DFT results

formula  space group  case  method  remark  highest Γ-point phonon frequency [cm-1]
In2Al2NAs3  P3m1  fixed In2Al2NP3 cell  DFT (r2SCAN)  without LO-TO splitting  553
NaCaLuH6  P-6  10 GPa  DFT (r2SCAN)  without LO-TO splitting  1416
Ti2Sn  I4/mmm  -  MACE-MPA-0 (machine-learned potential)  without LO-TO splitting  235
Ag4SnBi  P4/mmm  -  hybrid DFT (HSE06)  without LO-TO splitting  122
TiZrSnS6  Cm  (001) in-plane biaxial strain of +1.6%  MACE-MPA-0+D3(BJ) (machine-learned potential)  without LO-TO splitting  333
CdHgZn2S4  P-42m  shear strain of +3.6% between the [110] and [001] directions  PET-OMAD-S (machine-learned potential)  without LO-TO splitting  303
NaKSe  R-3m  -  DFT (PBEsol)  doubtful; without LO-TO splitting  194
CsLi2BiBr6  R-3  biaxially strained by +1% in the (10-10) plane, cell otherwise fixed  DFT (r2SCAN)  without LO-TO splitting  242
ordered SnS0.2Te0.8  R-3m  -  DFT (PBEsol)  without LO-TO splitting  185
BaW2S6  C2/m  -  DFT (r2SCAN)  without LO-TO splitting  423
MgSnN2 (magnesium tin nitride)  R3m  -  PET-OMat-S (machine-learned potential)  without LO-TO splitting  637
BiAuOSe  Cmme  fixed YAuOSe cell  DFT (PBEsol)  without LO-TO splitting  419